Crystal	Case	Method	Remark	Adsorption energy for molecular (undissociated) adsorption, negative if favorable [eV]
clean Ru(0001)	HfI4 adsorbed on a full inhibitor layer of ethanol (bound by EtOH → C2H5O* + ½ H2; 5.7 per nm²), A = 1.57 nm² per cell	rev-vdW-DF2//r2SCAN+rVV10	not checked against measurements; it binds more strongly between the inhibitors	-0.50